Simulation summary

Ge4Se3S (P-1, #2), interstitial cobalt, an ordered alloy by r2SCAN+rVV10 (remark: this charge state isn't settled) -> shortest Co–Ge bond length, q = +2 2.27 Å